When a (0 1 0)-oriented CoNi2Te2 surface [Ibam] (5.2 Å thick film) is calculated with r2SCAN+rVV10 (remark: doubtful: it includes the strain energy of another functional's geometry), the E_surf is 0.61 J m-2.
We ran DFT (r2SCAN) on a (0 1 0)-oriented MgSc5Se6 surface [C2/m] (17.2 Å thick film) and found that its work function is 3.02 eV.
We ran DFT-PBEsol on LaAu2 [Imma] and found that its enthalpy of formation is -0.79 eV atom⁻¹.
We ran PET-OMAD-S (machine-learned potential) on a (1 1 0)-oriented CsCl-type RhZn surface (10.5 Å thick film) and found that its E_surf is 1.86 J m-2.
When Sc3CoAu2 [P4/mmm] is calculated with PET-OMat-S (machine-learned potential), the enthalpy of formation is -0.66 eV atom⁻¹.
We ran DFT-PBEsol on Hg2SSe [I-42d] and found that its second-order elastic constant C44 is 23.20 GPa, its polycrystalline Poisson's ratio ν (Hill average) is 0.376, its longitudinal acoustic velocity (polycrystalline average) is 3.110 km s⁻¹, its polycrystalline transverse sound velocity is 1.386 km s⁻¹ and its Debye temperature ΘD from the average sound velocity is 154.8 K.
We ran DFT (LDA) on Sn at the Sb position (Sn_{Sb}) (site 2 of 2) in Ga2PSb [P3m1] (sublattice concentration 1/8) and found that its computed E_gap (HOMO-LUMO) is 0.000 eV.
When InGa4P5 [I-4m2] is calculated with DFT-PBEsol, the reciprocal of the direction-averaged inverse hole effective mass is 0.203 m_e, the modulus of rigidity (Hill average) is 47.61 GPa, the E_Hill is 119.4 GPa, the second-order elastic constant C11 is 152.5 GPa and the second-order elastic constant C12 is 29.81 GPa.
When a neutral Ni vacancy (V_{Ni}) (next to 8 Ni and 4 Sb) in Ni6InSb [P4/mmm] (32-site supercell, all Δμ = 0 relative to the elemental phases) is calculated with OFR2 (remark: doubtful: it includes the strain energy of another functional's geometry), the formation energy E_f is 0.79 eV.
When Ti2W2CrMoCo10 [Imm2] is calculated with DFT (r2SCAN) (remark: doubtful: it includes the strain energy of another functional's geometry), the mixing energy relative to TiWMoCo5 and TiWCrCo5 in the Amm2 structure is 3.959 meV atom⁻¹.
When a neutral Al vacancy (V_{Al}) in Sr2HfAlO6 [Fm-3m] (40-site supercell, all Δμ = 0 relative to the elemental phases) is calculated with r2SCAN+D3(BJ)+SOC, the formation energy E_f is 14.86 eV.
When Ge at the Al position (Ge_{Al}) (next to 8 Al and 4 Zr) in ZrTi2Al5 [I4/mmm] (sublattice concentration 1/25) is calculated with r2SCAN+SOC, the energy of substitution is 0.19 eV.
When In3S4 [I41/amd] is calculated with DFT-PBEsol, the unit-cell parameter a is 7.769 Å and the unit-cell parameter c is 11.00 Å.
When a (1 0 0)-oriented CaPtGeSi2 surface [I4mm] (6.4 Å thick film) is calculated with MGGAC (remark: doubtful), the electronic density of states near the Fermi level (within about 0.2 eV) is 0.384 states/eV per atom.
We ran DFT (r2SCAN) on W2RhAl5 [P4/mmm] and found that its electronic density of states near the Fermi level (within about 0.4 eV) is 0.547 states/eV per atom.
When a (1 0 1)-oriented LaAuO surface [P4/nmm] (7.0 Å thick film) is calculated with hybrid DFT (HSE06), the computed direct gap Eg,dir is 1.194 eV.
When a (1 0 0)-oriented LaRhPtAl2 surface [P4/nmm] (8.7 Å thick film) is calculated with DFT-PBEsol, the computed energy band gap is 0.00 eV.
When a (1 0 1)-oriented La4PdNi surface [P4/mcc] (9.5 Å thick film) is calculated with MACE-MPA-0 (machine-learned potential), the E_surf is 0.61 J m-2.
When a (11-20)-oriented Mg2SeTe surface [R3m] (15.3 Å thick film) is calculated with hybrid DFT (HSE06), the average nearest-neighbour interatomic distance is 2.602 Å, the geometric slab thickness excluding atomic radii is 13.92 Å and the smallest interatomic separation is 2.490 Å.
We ran DFT-PBEsol on Ta2Mn3Si [P63/mmc] and found that its enthalpy of formation is -0.50 eV atom⁻¹.
We ran DFT (LDA) on a (10-10)-oriented Hf2VC3 surface [P-3m1] (10.9 Å thick film) and found that its electronic density of states near the Fermi level (within about 0.2 eV) is 0.524 states/eV per atom.
When a (0 1 0)-oriented Au3In5Sn surface [Imm2] (13.9 Å thick film) is calculated with r2SCAN+SOC, the work function is 4.29 eV.
When a (1 0 0)-oriented Mg2AgGaS4 surface [I-42m] (5.7 Å thick film) is calculated with hybrid DFT (HSE06), the computed direct gap Eg,dir is 2.824 eV.
We ran hybrid DFT (HSE06) on the (11-20) surface of TiTa2NbMo4 [R-3m] (11.3 Å film) and found that its work function is 4.69 eV.